| formula | symmetry | case | observed | method | remark | result |
|---|---|---|---|---|---|---|
| Cd2SSe | P3m1 | - | - | PET-OMat-S (machine-learned potential) | - | cell volume per atom 28.0 Å³ per atom |
| TaNb4N5 | P-6m2 | +1% uniaxial strain along [11-20] | - | DFT-PBEsol | doubtful | D(E) averaged from about 0.2 eV below to about 0.2 eV above E<sub>F</sub> 0.100 states/eV per atom |
| Ag2TaNbO6 | R-3 | - | - | DFT (LDA) | - | directional harmonic mean hole mass ⟨1/m<sub>h</sub>*⟩⁻¹ 1.721 m₀ |
| TaVC2 | P4/mmm | - | - | DFT-PBEsol | - | B<sub>0</sub> 329 GPa |
| RuFeTe2Se2 | P2/m | +1.5% biaxial strain in the (100) plane | - | DFT-PBE | doubtful; without LO-TO splitting | ω<sub>max</sub>(Γ) 277 cm-1 |
| tetragonal SrAl<sub>2</sub>PbO<sub>6</sub> (strontium aluminum lead oxide) | P4/mmm | at 1.5 GPa | - | DFT-PBEsol | - | cell volume per atom 10.6 Å³ per atom |
| NaCl-type barium telluride | - | - | bulk modulus 30.5 GPa (NaCl type, mean cation polyhedral modulus, equals crystal's by symmetry) | DFT-PBE | - | B<sub>0</sub> 28 GPa |
| trigonal Al<sub>3</sub>PAs<sub>2</sub> | P3m1 | - | - | DFT-PBE | - | ΔE<sub>f</sub> -0.53 eV atom⁻¹ |